Computed values

Cs$_2$SrHfO$_4$ (Pc, no. 7) was studied in r2SCAN (remark: without LO-TO splitting), where its highest Γ-point phonon frequency equals 740 cm-1.